With r2SCAN meta-GGA, we obtain for cobalt solute at the Σ11[1-10](113) symmetrical tilt grain boundary in face-centered cubic copper (one solute atom per 0.85 nm²) (remark: not checked against measurements) a free surface segregation energy E_seg (bulk Cu substitutional reference, most stable site on either fracture surface, exothermic negative) of 0.00 eV.